Relaxed structures from a DFT study of Cl on C's site at the C core of the basal 30° Shockley partial in SiC (P63mc)

They can include metastable forms and reference structures, such as a clean host or a free molecule. Learned potentials proposed many of the starting structures, and made any amorphous part.

The defect in the dipole's cell (C447ClSi448, charge +1), relaxed in r2SCAN:
896
Lattice="19.1785 -20.1684 -0.681 18.2296 20.1684 0.7312 0 0 12.3107" pbc="T T T"
C 20.714 -0.312 0.018
Si 17.159 0.308 0.044
Si 20.825 -2.201 0.14
C 15.4 -0.331 0.105
Si 11.857 0.256 0.058
C 17.263 -17.957 0.185
Si 20.818 -17.329 0.181
C 20.874 -15.439 0.24
C 20.899 -5.353 0.246
Si 19.111 -4.732 0.235
C 19.057 -2.835 0.168
C 24.434 -2.8 0.188
Si 15.502 -2.227 0.204
Si 26.212 -2.138 0.199
C 15.547 -15.435 0.283
Si 19.104 -14.808 0.254
C 19.134 -12.912 0.288
C 24.485 -12.913 0.306
Si 15.582 -12.291 0.325
Si 20.918 -12.288 0.287
C 15.591 -10.405 0.326
C 20.929 -10.396 0.3
Si 17.369 -9.775 0.303
Si 22.711 -9.76 0.32
C 17.363 -7.88 0.287
C 22.706 -7.858 0.316
Si 15.585 -7.268 0.303
Si 20.92 -7.245 0.284
C 15.566 -5.379 0.279
Si 13.787 -4.771 0.317
Si 24.475 -4.696 0.28
C 13.75 -2.87 0.283
Si 10.243 -2.322 0.341
C 13.803 -12.904 0.365
Si 26.278 -12.301 0.353
C 10.257 -10.392 0.43
C 26.283 -10.397 0.377
Si 12.036 -9.779 0.378
Si 28.066 -9.766 0.447
C 12.033 -7.895 0.361
Si 10.252 -7.291 0.421
Si 26.284 -7.21 0.39
C 10.248 -5.415 0.426
C 26.281 -5.299 0.358
C 28.066 -7.855 0.475
Si 8.476 -4.787 0.496
Si 29.895 -4.699 0.542
C 8.484 -2.905 0.533
C 31.673 -5.351 0.595
C 29.94 -2.802 0.602
Si 4.992 -2.22 0.642
Si 8.636 0.245 0.568
C 3.217 -2.844 0.66
Si 31.753 -2.192 0.687
C 5.066 -0.33 0.733
C 31.879 -0.298 0.834
Si 3.315 0.317 0.764
Si 35.417 0.321 0.832
Si 30.142 0.344 0.909
C 8.746 2.108 0.869
C 3.401 2.206 0.851
Si 6.977 2.818 0.907
Si 5.27 5.356 0.942
C 30.201 2.242 1.025
Si 33.735 2.845 0.958
C 7.041 4.718 0.953
Si 12.678 2.92 1.075
Si 28.481 2.971 1.143
Si 10.678 5.316 1.107
Si 32.015 5.373 1.069
C 10.689 7.219 1.113
C 12.507 4.721 1.245
C 28.49 4.827 1.165
Si 26.712 5.42 1.243
C 26.709 7.297 1.234
Si 12.469 7.86 1.204
Si 28.488 7.902 1.174
C 12.466 9.755 1.215
Si 24.927 10.399 1.229
C 24.929 12.28 1.224
Si 12.472 12.925 1.247
C 25.002 2.252 1.318
C 23.186 4.753 1.326
Si 16.093 5.359 1.331
Si 21.412 5.375 1.348
C 16.057 7.249 1.287
C 21.387 7.266 1.313
Si 17.835 7.881 1.308
Si 23.157 7.898 1.287
C 17.82 9.767 1.294
C 23.151 9.777 1.268
Si 14.249 10.394 1.262
Si 19.6 10.402 1.294
C 14.254 12.291 1.281
C 19.604 12.293 1.299
Si 17.828 12.918 1.308
Si 23.158 12.909 1.27
C 17.852 14.805 1.337
C 23.173 14.792 1.299
Si 16.08 15.44 1.336
Si 21.408 15.432 1.334
Si 25.079 0.352 1.441
C 14.356 2.194 1.427
C 19.715 2.215 1.435
Si 17.937 2.841 1.435
Si 23.231 2.865 1.376
C 17.874 4.727 1.365
C 16.131 17.334 1.396
Si 17.92 17.965 1.412
C 23.347 -0.298 1.531
Si 19.819 0.319 1.543
C 17.999 19.859 1.488
C 18.067 -0.323 1.586
Si 14.469 0.289 1.617
C 19.921 -17.958 1.71
Si 18.159 -17.329 1.733
C 16.399 -2.849 1.743
C 21.733 -2.823 1.701
Si 18.16 -2.215 1.695
Si 23.506 -2.182 1.693
C 12.666 -0.366 1.725
C 18.207 -15.439 1.789
Si 16.441 -14.806 1.822
Si 21.779 -14.813 1.789
C 21.809 -12.912 1.823
Si 18.248 -12.291 1.832
Si 23.594 -12.286 1.844
C 18.258 -10.402 1.839
Si 20.038 -9.768 1.837
C 20.031 -7.871 1.825
Si 18.25 -7.257 1.819
C 18.229 -5.366 1.786
C 23.583 -5.333 1.821
Si 16.448 -4.747 1.8
Si 21.786 -4.719 1.779
C 27.208 -2.721 1.817
Si 12.841 -2.283 1.812
C 16.467 -12.913 1.854
Si 12.923 -12.278 1.915
C 12.927 -10.399 1.909
C 23.605 -10.389 1.865
Si 14.703 -9.776 1.869
Si 25.39 -9.757 1.91
C 14.696 -7.884 1.851
C 25.387 -7.845 1.918
Si 12.914 -7.277 1.888
Si 23.597 -7.229 1.86
C 12.896 -5.385 1.874
Si 11.113 -4.777 1.949
Si 27.192 -4.654 1.903
Si 9.364 -9.778 1.977
C 9.362 -7.9 1.965
Si 7.588 -7.279 2.023
Si 28.964 -7.223 2.032
C 7.597 -5.402 2.045
C 28.976 -5.318 2.05
C 11.07 -2.84 1.958
Si 5.835 -4.749 2.103
Si 7.659 -2.255 2.112
Si 29.053 -2.16 2.143
Si 32.581 -4.721 2.158
C 5.875 -2.854 2.158
C 32.631 -2.825 2.225
Si 2.345 -2.206 2.21
C 7.826 -0.36 2.188
Si 34.43 -2.2 2.263
C 2.416 -0.312 2.284
Si 0.662 0.321 2.308
Si 5.999 0.294 2.263
Si 27.638 0.55 2.349
C 34.518 -0.306 2.361
Si 32.76 0.329 2.399
C 6.071 2.166 2.412
Si 4.309 2.82 2.411
C 29.275 -0.294 2.454
C 32.842 2.219 2.493
Si 9.062 2.986 2.492
C 4.378 4.718 2.474
Si 7.947 5.294 2.543
Si 31.091 2.86 2.565
C 9.787 4.707 2.614
C 31.123 4.75 2.614
C 7.989 7.229 2.574
Si 9.776 7.846 2.645
C 27.621 2.369 2.706
Si 29.37 5.417 2.696
C 29.376 7.295 2.705
C 9.785 9.753 2.676
Si 11.565 10.393 2.744
Si 25.856 2.918 2.828
C 25.829 4.791 2.801
Si 13.415 5.338 2.808
Si 24.059 5.397 2.849
C 13.377 7.227 2.761
C 24.045 7.282 2.824
Si 15.159 7.871 2.813
Si 20.499 7.887 2.849
Si 25.819 7.903 2.779
C 15.145 9.759 2.807
C 20.488 9.771 2.831
C 25.816 9.777 2.761
Si 16.928 10.397 2.83
Si 22.264 10.404 2.811
C 11.569 12.299 2.771
C 16.932 12.292 2.842
C 22.268 12.291 2.812
Si 15.153 12.917 2.83
Si 20.496 12.917 2.839
Cl 11.583 2.141 2.931
C 22.363 2.229 2.935
C 15.203 4.714 2.876
C 20.534 4.736 2.899
Si 18.757 5.364 2.896
C 18.725 7.256 2.854
C 15.178 14.808 2.86
C 20.516 14.802 2.868
Si 18.748 15.438 2.885
C 18.793 17.33 2.941
C 26.057 -0.248 2.993
C 17.05 2.204 2.983
Si 15.272 2.837 2.961
Si 20.589 2.849 2.959
C 15.414 -0.336 3.147
C 20.705 -0.312 3.1
Si 17.169 0.307 3.101
Si 22.454 0.335 3.052
C 19.055 -2.835 3.248
Si 20.822 -2.201 3.22
C 17.264 -17.957 3.263
Si 20.823 -17.331 3.262
C 20.877 -15.44 3.319
Si 19.105 -14.809 3.332
C 20.898 -5.353 3.325
Si 19.11 -4.732 3.314
C 13.752 -2.884 3.347
C 24.451 -2.787 3.265
Si 15.505 -2.237 3.27
Si 26.24 -2.118 3.282
C 15.548 -15.435 3.36
C 13.804 -12.904 3.443
C 19.135 -12.913 3.366
C 24.486 -12.914 3.383
Si 15.583 -12.291 3.401
Si 20.919 -12.289 3.365
Si 26.28 -12.305 3.426
C 15.592 -10.405 3.401
C 20.929 -10.397 3.378
Si 17.369 -9.776 3.38
Si 22.711 -9.761 3.399
C 12.034 -7.896 3.438
C 17.364 -7.881 3.363
C 22.705 -7.86 3.395
Si 15.587 -7.271 3.381
Si 20.919 -7.245 3.363
C 15.569 -5.382 3.354
C 26.284 -5.299 3.434
Si 13.791 -4.781 3.393
Si 24.481 -4.69 3.357
Si 11.848 -0.101 3.392
C 10.256 -10.39 3.508
C 26.283 -10.399 3.459
Si 12.037 -9.78 3.454
Si 28.066 -9.767 3.524
Si 10.252 -7.296 3.49
Si 26.284 -7.21 3.467
C 10.247 -5.421 3.498
C 28.066 -7.855 3.552
Si 8.47 -4.802 3.586
Si 29.893 -4.7 3.624
C 8.467 -2.923 3.645
Si 10.219 -2.371 3.61
C 31.672 -5.351 3.673
C 3.219 -2.844 3.732
C 29.936 -2.804 3.692
Si 4.996 -2.219 3.715
Si 31.748 -2.187 3.772
C 5.079 -0.328 3.784
Si 3.322 0.316 3.825
Si 8.594 0.266 3.826
C 31.859 -0.294 3.93
Si 35.419 0.322 3.91
C 3.41 2.204 3.936
Si 30.102 0.352 4.004
Si 7.019 2.836 3.962
Si 33.735 2.845 4.035
Si 5.279 5.354 4.038
C 8.819 2.123 4.094
C 30.204 2.24 4.108
C 7.051 4.727 4.089
Si 32.016 5.373 4.146
C 10.221 -0.533 4.201
Si 28.475 2.927 4.23
C 28.486 4.803 4.246
Si 10.694 5.301 4.187
C 10.694 7.209 4.194
C 12.526 4.686 4.347
Si 26.714 5.414 4.321
C 26.709 7.294 4.312
Si 12.471 7.857 4.282
Si 28.487 7.904 4.252
C 12.466 9.753 4.292
C 23.151 9.777 4.345
Si 14.249 10.393 4.339
Si 24.927 10.399 4.307
C 24.93 12.282 4.301
Si 12.472 12.924 4.324
Si 23.158 12.91 4.345
C 25.002 2.261 4.392
C 17.875 4.724 4.444
C 23.186 4.754 4.403
Si 16.095 5.355 4.418
Si 21.412 5.375 4.425
C 16.057 7.246 4.365
C 21.387 7.266 4.39
Si 17.835 7.88 4.386
Si 23.157 7.898 4.364
C 17.82 9.766 4.372
Si 19.6 10.401 4.371
C 14.253 12.291 4.359
C 19.604 12.293 4.377
Si 17.828 12.917 4.385
C 17.853 14.805 4.415
C 23.174 14.793 4.372
Si 16.081 15.439 4.414
Si 21.408 15.433 4.409
Si 25.118 0.369 4.501
C 14.436 2.173 4.534
C 19.715 2.214 4.514
Si 17.936 2.837 4.516
Si 23.231 2.866 4.451
C 16.132 17.333 4.474
Si 17.92 17.965 4.49
C 23.367 -0.289 4.592
Si 19.81 0.318 4.623
C 17.999 19.859 4.567
C 18.05 -0.322 4.667
Si 14.582 0.269 4.697
Si 12.765 2.9 4.738
C 19.923 -17.96 4.789
Si 18.159 -17.33 4.811
C 16.389 -2.847 4.823
C 21.737 -2.82 4.776
Si 18.154 -2.214 4.774
Si 23.511 -2.175 4.766
C 12.899 -0.426 4.824
C 18.208 -15.44 4.866
Si 16.441 -14.807 4.9
Si 21.777 -14.811 4.869
C 16.466 -12.913 4.932
C 21.81 -12.912 4.902
Si 18.248 -12.292 4.91
Si 23.598 -12.291 4.922
C 18.257 -10.402 4.917
C 23.606 -10.393 4.944
Si 14.708 -9.783 4.947
Si 20.037 -9.769 4.915
C 14.708 -7.898 4.929
C 20.03 -7.872 4.903
Si 18.249 -7.257 4.897
Si 23.598 -7.229 4.936
C 18.226 -5.366 4.864
C 23.584 -5.334 4.895
Si 16.443 -4.747 4.88
Si 21.788 -4.717 4.855
C 27.199 -2.732 4.898
Si 12.898 -2.334 4.921
Si 12.923 -12.277 4.992
C 12.928 -10.398 4.986
Si 25.39 -9.757 4.987
C 9.365 -7.893 5.045
C 25.387 -7.845 4.996
Si 12.933 -7.298 4.967
C 12.932 -5.427 4.955
Si 11.155 -4.86 5.03
Si 27.189 -4.658 4.981
C 11.173 -3.027 5.036
Si 9.366 -9.775 5.056
Si 7.587 -7.282 5.104
Si 28.964 -7.225 5.109
C 7.589 -5.408 5.128
C 28.974 -5.322 5.128
Si 5.826 -4.757 5.183
Si 32.583 -4.723 5.234
C 5.843 -2.87 5.239
Si 7.596 -2.251 5.201
Si 29.023 -2.148 5.222
C 32.636 -2.829 5.3
Si 2.352 -2.207 5.287
Si 34.432 -2.201 5.339
C 7.623 -0.357 5.283
C 2.433 -0.313 5.36
C 34.524 -0.307 5.435
Si 0.669 0.319 5.386
Si 5.928 0.314 5.351
C 29.161 -0.263 5.514
Si 32.772 0.33 5.467
C 6.09 2.196 5.493
Si 4.321 2.834 5.493
C 32.845 2.22 5.57
Si 31.094 2.863 5.639
C 4.372 4.723 5.556
Si 7.985 5.319 5.623
Si 9.788 2.745 5.658
C 9.8 4.651 5.689
C 31.124 4.751 5.691
C 8.009 7.228 5.654
Si 9.79 7.853 5.724
C 27.592 2.372 5.779
Si 29.371 5.42 5.765
C 13.382 7.236 5.841
C 29.376 7.296 5.78
C 9.787 9.757 5.753
C 25.816 9.779 5.838
Si 11.567 10.395 5.821
C 11.57 12.3 5.848
C 10.26 -0.528 5.91
Si 25.841 2.929 5.902
C 25.824 4.798 5.88
Si 13.42 5.351 5.912
Si 24.056 5.401 5.926
C 18.726 7.256 5.932
C 24.043 7.285 5.901
Si 15.163 7.874 5.892
Si 20.5 7.887 5.927
Si 25.819 7.903 5.856
C 15.146 9.761 5.885
C 20.488 9.772 5.909
Si 16.929 10.398 5.908
Si 22.265 10.404 5.889
C 16.933 12.292 5.919
C 22.269 12.293 5.889
Si 15.153 12.917 5.907
Si 20.496 12.917 5.916
C 15.179 14.807 5.937
C 20.518 14.803 5.945
C 25.95 -0.285 6.049
C 11.665 2.138 5.984
C 22.367 2.229 6.012
Si 20.592 2.848 6.037
C 15.212 4.715 5.965
C 20.536 4.736 5.977
Si 18.759 5.364 5.975
Si 18.749 15.438 5.963
C 18.797 17.331 6.018
Si 22.466 0.335 6.12
Si 27.592 0.554 6.142
C 17.072 2.202 6.079
Si 15.301 2.829 6.081
C 20.714 -0.312 6.174
Si 11.883 0.241 6.247
Si 17.172 0.306 6.207
C 17.262 -17.958 6.34
Si 20.824 -17.332 6.34
C 19.057 -2.835 6.323
C 24.434 -2.8 6.344
Si 20.825 -2.201 6.295
C 15.418 -0.338 6.271
C 15.547 -15.435 6.438
C 20.876 -15.442 6.397
Si 19.105 -14.81 6.411
C 19.135 -12.913 6.444
Si 20.92 -12.29 6.443
C 17.364 -7.882 6.443
Si 20.92 -7.245 6.44
C 15.57 -5.383 6.436
C 20.899 -5.353 6.401
Si 19.111 -4.732 6.391
Si 24.475 -4.696 6.435
Si 15.509 -2.234 6.369
Si 26.212 -2.138 6.354
C 13.803 -12.904 6.521
C 24.498 -12.925 6.461
Si 15.582 -12.291 6.48
C 15.592 -10.405 6.482
C 20.929 -10.397 6.456
C 26.286 -10.401 6.535
Si 12.037 -9.78 6.534
Si 17.369 -9.776 6.458
Si 22.711 -9.761 6.476
C 12.033 -7.896 6.517
C 22.706 -7.859 6.472
Si 15.587 -7.27 6.459
Si 26.284 -7.21 6.545
C 26.281 -5.299 6.513
Si 13.791 -4.78 6.484
C 13.761 -2.887 6.463
Si 10.251 -2.334 6.509
C 10.257 -10.392 6.585
Si 28.068 -9.766 6.602
C 28.066 -7.855 6.63
Si 10.252 -7.294 6.579
C 10.249 -5.42 6.585
C 31.673 -5.35 6.75
Si 8.477 -4.79 6.654
Si 29.895 -4.698 6.697
C 8.488 -2.909 6.69
Si 8.663 0.25 6.739
C 3.219 -2.844 6.815
C 29.94 -2.802 6.757
Si 4.995 -2.219 6.8
Si 31.753 -2.192 6.842
C 5.074 -0.326 6.888
Si 3.32 0.315 6.92
C 31.878 -0.298 6.989
Si 35.416 0.321 6.987
C 3.414 2.203 7.013
Si 30.142 0.344 7.064
C 8.851 2.115 7.12
Si 7.038 2.791 7.062
Si 33.734 2.845 7.113
C 7.087 4.686 7.138
Si 5.294 5.339 7.105
C 30.201 2.242 7.18
Si 32.014 5.373 7.224
Si 7.107 7.863 7.187
Si 28.481 2.971 7.298
C 28.49 4.827 7.32
Si 10.697 5.301 7.269
C 10.693 7.212 7.273
Si 28.488 7.902 7.33
C 12.506 4.686 7.424
Si 26.712 5.42 7.398
C 16.06 7.25 7.444
C 26.708 7.297 7.39
Si 12.471 7.861 7.362
Si 23.158 7.898 7.443
C 12.466 9.756 7.37
C 17.821 9.768 7.449
C 23.151 9.777 7.423
Si 14.25 10.394 7.417
Si 19.6 10.402 7.449
Si 24.927 10.398 7.385
C 14.254 12.292 7.436
C 24.929 12.28 7.381
Si 12.472 12.925 7.401
Si 23.158 12.909 7.426
C 25.002 2.252 7.474
Si 12.546 2.792 7.549
Si 23.231 2.865 7.532
C 17.88 4.727 7.525
C 23.187 4.753 7.482
Si 16.098 5.36 7.498
Si 21.413 5.374 7.503
C 21.387 7.265 7.468
Si 17.837 7.882 7.464
C 19.605 12.294 7.455
Si 17.829 12.918 7.463
C 17.852 14.805 7.492
C 23.174 14.792 7.455
Si 16.08 15.44 7.491
Si 21.408 15.433 7.489
Si 25.079 0.352 7.596
C 14.363 2.187 7.6
C 19.724 2.215 7.595
Si 17.947 2.84 7.602
C 16.13 17.334 7.551
Si 17.919 17.965 7.567
C 17.997 19.859 7.643
C 18.072 -0.325 7.747
C 23.347 -0.297 7.687
Si 19.822 0.319 7.702
Si 23.506 -2.182 7.849
Si 14.471 0.293 7.781
C 19.918 -17.959 7.863
Si 18.157 -17.329 7.886
C 18.206 -15.439 7.943
Si 21.782 -14.815 7.943
C 18.23 -5.367 7.942
Si 21.786 -4.719 7.934
C 16.404 -2.851 7.904
C 21.734 -2.822 7.856
Si 18.163 -2.215 7.854
C 12.678 -0.36 7.877
Si 16.44 -14.807 7.976
C 16.467 -12.913 8.009
C 21.813 -12.915 7.978
Si 18.247 -12.291 7.988
Si 23.601 -12.293 7.998
C 18.258 -10.402 7.995
C 23.607 -10.394 8.02
Si 14.702 -9.776 8.024
Si 20.037 -9.769 7.992
C 14.696 -7.884 8.007
C 20.031 -7.872 7.981
Si 12.914 -7.276 8.046
Si 18.251 -7.257 7.975
Si 23.598 -7.229 8.015
C 12.896 -5.387 8.034
C 23.583 -5.333 7.976
Si 16.449 -4.747 7.958
C 27.208 -2.721 7.972
Si 12.836 -2.249 7.984
Si 12.923 -12.278 8.071
C 12.927 -10.399 8.064
Si 9.364 -9.778 8.133
Si 25.39 -9.758 8.064
C 9.362 -7.901 8.122
C 25.387 -7.846 8.073
Si 11.115 -4.769 8.108
Si 27.192 -4.654 8.058
C 11.073 -2.838 8.118
Si 7.588 -7.278 8.18
Si 28.964 -7.222 8.187
C 7.598 -5.401 8.202
C 28.976 -5.317 8.205
Si 5.836 -4.75 8.259
Si 32.581 -4.721 8.313
C 5.875 -2.856 8.313
Si 7.661 -2.259 8.271
Si 29.053 -2.159 8.298
C 7.826 -0.367 8.34
C 32.631 -2.825 8.38
Si 2.344 -2.207 8.364
Si 34.43 -2.201 8.418
C 2.414 -0.314 8.436
Si 6.015 0.291 8.418
C 34.518 -0.306 8.516
Si 0.66 0.32 8.462
Si 27.637 0.55 8.504
C 29.274 -0.294 8.609
Si 32.76 0.329 8.554
C 6.116 2.175 8.572
C 32.841 2.219 8.648
Si 4.33 2.82 8.566
C 4.385 4.714 8.629
Si 9.762 2.735 8.748
Si 31.09 2.86 8.72
Si 7.99 5.31 8.7
C 8.005 7.222 8.731
C 9.791 4.647 8.768
C 31.122 4.75 8.769
Si 9.787 7.853 8.8
C 9.786 9.756 8.83
C 27.621 2.369 8.862
Si 29.369 5.417 8.851
C 13.381 7.236 8.915
C 29.375 7.295 8.861
Si 25.819 7.903 8.935
C 25.815 9.777 8.916
Si 11.567 10.397 8.898
C 11.569 12.302 8.925
Si 25.856 2.918 8.983
C 15.202 4.717 9.032
C 25.829 4.791 8.956
Si 13.404 5.341 8.958
Si 24.059 5.397 9.004
C 18.727 7.258 9.01
C 24.045 7.282 8.979
Si 15.16 7.875 8.968
Si 20.5 7.888 9.005
C 15.146 9.762 8.963
C 20.488 9.772 8.987
Si 16.929 10.399 8.985
Si 22.265 10.404 8.966
C 16.933 12.293 8.997
C 22.268 12.291 8.967
Si 15.153 12.918 8.985
Si 20.496 12.917 8.994
C 15.178 14.808 9.015
C 20.516 14.802 9.023
Si 18.748 15.437 9.04
C 26.057 -0.248 9.149
C 11.605 2.131 9.056
C 17.053 2.205 9.144
C 22.366 2.229 9.092
Si 15.263 2.829 9.12
Si 20.593 2.849 9.117
C 20.537 4.737 9.056
Si 18.761 5.366 9.053
C 18.793 17.33 9.096
Si 22.456 0.335 9.208
C 15.415 -0.338 9.308
C 20.707 -0.312 9.258
Si 17.164 0.308 9.259
C 17.262 -17.957 9.417
Si 20.819 -17.332 9.411
C 19.057 -2.835 9.405
C 24.451 -2.787 9.42
Si 15.501 -2.23 9.429
Si 20.823 -2.201 9.376
Si 26.24 -2.118 9.438
C 15.547 -15.435 9.515
C 20.874 -15.441 9.47
Si 19.103 -14.809 9.485
C 19.135 -12.913 9.52
C 24.494 -12.92 9.539
Si 20.919 -12.289 9.519
C 20.929 -10.397 9.532
Si 17.369 -9.775 9.535
C 17.363 -7.88 9.519
C 22.705 -7.86 9.549
Si 15.585 -7.267 9.536
Si 20.919 -7.245 9.518
C 15.566 -5.379 9.51
C 20.899 -5.353 9.48
Si 13.787 -4.767 9.55
Si 19.111 -4.732 9.47
Si 24.481 -4.689 9.512
C 13.75 -2.871 9.505
Si 11.793 0.249 9.47
C 13.804 -12.904 9.598
Si 15.582 -12.291 9.556
Si 26.283 -12.303 9.583
C 15.591 -10.405 9.557
C 26.285 -10.4 9.611
Si 12.036 -9.779 9.61
Si 22.711 -9.762 9.552
C 12.033 -7.896 9.595
Si 10.252 -7.292 9.646
Si 26.284 -7.21 9.621
C 26.284 -5.298 9.589
C 10.256 -10.391 9.664
Si 28.067 -9.764 9.679
C 28.066 -7.854 9.706
C 10.248 -5.418 9.654
Si 8.474 -4.793 9.741
C 31.672 -5.35 9.828
Si 29.893 -4.699 9.78
C 8.475 -2.917 9.8
C 29.935 -2.804 9.848
Si 10.227 -2.319 9.76
C 3.217 -2.844 9.886
Si 4.994 -2.22 9.867
Si 31.748 -2.187 9.927
C 5.074 -0.327 9.932
Si 3.318 0.314 9.975
Si 8.586 0.264 9.984
C 31.859 -0.294 10.085
Si 35.419 0.321 10.065
C 3.405 2.203 10.079
Si 30.102 0.352 10.159
C 8.798 2.143 10.207
Si 7.01 2.808 10.154
Si 33.734 2.845 10.19
C 7.071 4.698 10.212
Si 5.285 5.346 10.187
C 10.217 -0.503 10.321
C 30.204 2.24 10.264
Si 10.691 5.307 10.339
Si 32.015 5.373 10.302
C 10.691 7.216 10.348
Si 28.476 2.927 10.385
C 28.486 4.803 10.401
Si 12.47 7.864 10.432
Si 28.487 7.904 10.408
C 12.465 9.758 10.447
C 25.003 2.261 10.548
C 12.505 4.693 10.483
Si 26.714 5.414 10.477
C 16.059 7.25 10.519
C 21.387 7.266 10.546
C 26.709 7.294 10.467
Si 17.836 7.882 10.541
Si 23.158 7.898 10.52
C 17.821 9.768 10.527
C 23.151 9.777 10.5
Si 14.25 10.395 10.494
Si 19.6 10.402 10.527
Si 24.928 10.4 10.462
C 14.254 12.293 10.514
C 19.604 12.294 10.533
C 24.929 12.282 10.457
Si 12.472 12.925 10.479
Si 17.829 12.918 10.541
Si 23.158 12.909 10.501
C 23.173 14.792 10.527
Si 12.544 2.805 10.553
Si 23.233 2.866 10.607
C 17.876 4.727 10.599
C 23.187 4.754 10.559
Si 16.094 5.359 10.563
Si 21.414 5.376 10.581
C 17.853 14.805 10.57
Si 16.081 15.439 10.569
Si 21.408 15.433 10.564
C 16.131 17.333 10.629
Si 17.92 17.965 10.645
C 23.368 -0.289 10.748
Si 25.119 0.369 10.657
C 14.365 2.191 10.659
C 19.716 2.215 10.67
Si 17.937 2.839 10.667
C 17.999 19.859 10.721
C 18.049 -0.322 10.824
Si 14.545 0.294 10.834
Si 19.809 0.319 10.779
C 19.921 -17.959 10.94
C 21.738 -2.82 10.931
Si 18.153 -2.213 10.93
Si 23.512 -2.174 10.921
C 12.852 -0.368 10.932
Si 18.158 -17.33 10.964
C 18.207 -15.439 11.021
Si 21.771 -14.809 11.019
C 18.225 -5.365 11.019
Si 16.442 -4.744 11.034
Si 21.788 -4.717 11.011
C 16.39 -2.845 10.979
Si 12.875 -2.27 11.048
Si 16.44 -14.806 11.054
C 16.466 -12.912 11.087
C 21.807 -12.911 11.055
Si 12.923 -12.277 11.147
Si 18.247 -12.291 11.065
Si 23.596 -12.288 11.076
C 12.928 -10.398 11.142
C 18.257 -10.401 11.072
C 23.605 -10.391 11.097
Si 14.707 -9.781 11.102
Si 20.037 -9.769 11.07
Si 25.39 -9.756 11.141
C 14.706 -7.895 11.084
C 20.03 -7.871 11.058
C 25.387 -7.844 11.15
Si 12.931 -7.293 11.121
Si 18.248 -7.256 11.052
Si 23.598 -7.229 11.091
C 12.928 -5.422 11.107
C 23.584 -5.333 11.05
Si 27.189 -4.658 11.137
C 27.199 -2.731 11.053
Si 9.366 -9.774 11.211
C 9.364 -7.892 11.199
Si 11.154 -4.842 11.179
C 11.168 -3.009 11.184
Si 7.587 -7.279 11.258
Si 28.964 -7.224 11.265
C 7.589 -5.405 11.281
C 28.973 -5.322 11.283
Si 5.825 -4.757 11.336
Si 7.593 -2.252 11.348
Si 32.582 -4.723 11.39
C 5.84 -2.871 11.392
Si 2.35 -2.207 11.442
Si 29.023 -2.148 11.377
C 7.601 -0.359 11.433
C 32.636 -2.828 11.456
Si 34.432 -2.201 11.494
C 2.432 -0.313 11.514
Si 0.668 0.319 11.54
Si 5.91 0.311 11.505
C 34.525 -0.307 11.591
Si 32.772 0.33 11.623
C 6.054 2.194 11.64
Si 4.299 2.836 11.637
C 29.162 -0.263 11.67
C 32.845 2.22 11.725
C 4.363 4.725 11.702
Si 9.753 2.756 11.799
Si 31.095 2.862 11.795
C 9.784 4.66 11.845
C 31.124 4.751 11.846
Si 7.971 5.325 11.772
C 8.004 7.232 11.808
C 27.593 2.372 11.935
Si 29.371 5.42 11.92
C 29.376 7.296 11.935
Si 9.786 7.858 11.876
C 9.786 9.76 11.908
C 25.824 4.798 12.036
Si 13.414 5.361 12.008
C 13.38 7.244 11.989
Si 15.163 7.877 12.044
Si 25.82 7.904 12.012
C 15.147 9.763 12.04
C 25.817 9.779 11.993
Si 11.567 10.397 11.977
Si 22.265 10.404 12.044
C 11.57 12.301 12.004
C 22.269 12.293 12.044
C 10.236 -0.513 12.065
C 11.624 2.155 12.1
Si 25.841 2.929 12.058
C 15.202 4.72 12.106
C 20.535 4.736 12.132
Si 18.758 5.365 12.128
Si 24.056 5.401 12.082
C 18.726 7.257 12.087
C 24.044 7.285 12.057
Si 20.5 7.888 12.082
C 20.488 9.772 12.064
Si 16.929 10.399 12.063
C 16.933 12.293 12.075
Si 15.153 12.917 12.063
Si 20.496 12.917 12.072
C 15.179 14.807 12.093
C 20.518 14.803 12.101
Si 18.749 15.438 12.118
C 25.95 -0.286 12.205
C 17.053 2.205 12.221
C 22.367 2.23 12.168
Si 15.276 2.834 12.17
Si 20.591 2.848 12.192
C 18.796 17.331 12.174
Si 22.466 0.335 12.275
Si 27.592 0.554 12.298
